Calculated properties

wurtzite zinc monoxide in P6<sub>3</sub>mc, complex formed by Zn-site Ag and Zn-site Na (AgZn–NaZn), charge 0, spin 1, about Cs symmetry, nucleus: Ag with 4 O at 2.06 to 2.13 Å, part of the defect and with the most spin / DD-PBE0 on HSE06 geometries / atomic spin population (Voronoi partitioning): 0.601 electrons
gaseous RhO(MeCp) / ωB97X-D3(BJ) / molecular dipole moment: 5.31 D
otherwise H-terminated Ge(001)-(2×1), reaction SiH3* + H* → SiH2* + H2(g) (elimination from an adsorbed fragment; the group's H leaves with the other site's H) at neighbouring atoms of two dimers in one row (Ge-SiH3 and Ge-H), 2.56 nm² supercell / RPBE//r2SCAN+rVV10 (remark: not checked against measurements) / reaction energy to the separated products: 0.81 eV / reaction energy, final state = products on the surface before desorption: 0.85 eV / desorption energy of the gaseous product: -0.04 eV
amorphous In-Zn oxide (In:Zn = 2:1), In atom (bonded to 5 O at 2.04 to 2.15 Å), defect-free, quenched sample 8 / LAK on r2SCAN geometries (remark: such values missed their lab check, which had only other elements; a learned potential made the glass) / indium-115 quadrupolar coupling C_Q: 224 MHz
amorphous SrTiO3, reaction Sr-O + H2 → Sr-H + H-O of one molecule with one Sr-O bond, at one 2.48 Å bond picked as typical, with the attacked Sr bonded to 6 O, and the leaving O to 1 Ti and 3 Sr at angles of 99°, 110° and 149° to the bond / r2SCAN on r2SCAN+rVV10 geometries (remark: not checked against measurements; a learned potential made the glass; other bonds change too; the search is unsure in glasses with a metal) / initial-state energy (molecule next to the bond) referenced to the free gas and the bare glass: 0.64 eV
Ru at the Σ17 (410) symmetric tilt grain boundary ([001] tilt axis) in fcc Cu, one solute per 0.79 nm² of boundary area / r²SCAN (remark: not checked against measurements) / surface binding energy of the solute relative to a substitutional site in bulk Cu, negative for binding, at the most stable site on either fracture surface: -0.04 eV
amorphous In-Ga-Zn oxide (In:Ga:Zn = 1:3:6), O atom (bonded to 1 Ga and 2 Zn at 1.86 to 1.89 Å), defect-free, quenched sample 8 / r2SCAN with semicore states (remark: such values missed their lab check; a learned potential made the glass) / nuclear quadrupole coupling constant C_Q of ¹⁷O: 4.89 MHz
In<sub>2</sub>O<sub>3</sub>(001) (bixbyite, Ia-3) with an amorphous Al<sub>2</sub>O<sub>3</sub> overlayer, added Hf atom (bonded to 6 O at 2.04 to 2.22 Å; 3.7 Å into the bixbyite In2O3 from the interface) at Hf on In's site with added H (charge +2; 3.6 Å into the bixbyite In2O3 from the interface) in a stack / r2SCAN ΔSCF on HSE06 geometries (remark: atoms' shifts narrowly missed their lab check; one small model of the interface) / difference of the Hf 4f binding energy from that of gaseous HfF4 (the solid's counted from the valence band maximum of bixbyite In2O3, and the gas's from the vacuum level): -10.20 eV
GaN(0001) with NH<sub>2</sub> on three of every four top Ga atoms and NH<sub>3</sub> on the fourth, with adsorbed GeH<sub>4</sub>, adsorbed without dissociation, 0.95/nm² / rev-vdW-DF2//r2SCAN+rVV10 (remark: not checked against measurements; the slab has an unscreened polarization field) / ΔE<sub>ads</sub> (negative means binding): -0.18 eV
single Ti self-adatom on Ti(0001) under 1.5% biaxial tension / r2SCAN+rVV10 (remark: not checked against measurements) / hopping barrier along the easiest diffusion direction: 0.252 eV
vapor-phase ligand metathesis of HfHI<sub>3</sub> with SiH<sub>4</sub> giving HfH<sub>2</sub>I<sub>2</sub> and SiH<sub>3</sub>I / PBE0-D3(BJ)//ωB97X-D3(BJ) (remark: not checked against measurements; the saddle lies below the separated products) / enthalpy of activation at 298 K (singlet pathway, from separated reactants): 70.3 kJ mol⁻¹
Σ5 (210)[001] symmetric tilt coincidence-site-lattice boundary in CsCl-type NiAl with Mn occupying the Al site, one solute per 0.73 nm² of boundary area / r²SCAN (remark: not checked against measurements; the host has moments that may be an artifact) / effect of solute on work of separation, per solute atom, Rice-Wang (positive = cohesion-enhancing, negative = embrittling), ground-state solute site on either fracture surface: 0.09 eV / change in the Griffith work of interfacial separation due to the solute (most stable site on either fracture surface): 0.02 J/m² / surface binding energy of the solute with respect to a substitutional site in bulk NiAl, most stable site on either fracture surface, negative for binding: -0.29 eV
gaseous La(NMe2)2(OH), name: bis(dimethylamido)(hydroxo)lanthanum / ωB97M-V without VV10//ωB97X-D3(BJ) (remark: not checked against measurements) / average static electronic dipole polarizability: 18.6 Å³
a single Pd adatom on bare α-Al2O3(0001) / HSE06+D3(BJ)//r2SCAN+rVV10 (remark: the same calculation in r2SCAN+rVV10 missed its lab check on metal adatoms) / energy of adsorption from the free atom (negative for stable adsorption): -1.544 eV
c-elemental silicon, complex formed by a substitutional Pt impurity and Li in an interstitial position (Pt<sub>Si</sub>–Li<sub>i</sub>), charge 0, spin 1/2, about C1 symmetry, nucleus: Si with 1 Pt at 2.34 Å, 3 Si at 2.37 to 2.38 Å and 1 Li at 2.66 Å, 2.34 Å from the atom with the most spin / r2SCAN on HSE06 geometries (remark: the ground state is unsure; rough, as it's sensitive to the k-mesh; the isotropic part lacks core polarization) / Si-29 contact hyperfine constant: 28.6 MHz / ²⁹Si anisotropic hyperfine parameter b (with A∥ = a + 2b): 1.71 MHz
the gas-phase dissociative ionization e⁻ + ZrCl3(NCO) → ZrCl3⁺ + NCO + 2 e⁻ / CCSD(T)//ωB97X-D3(BJ) (remark: not checked against measurements) / minimum energy thermochemically required for the reaction at 0 K: 12.95 eV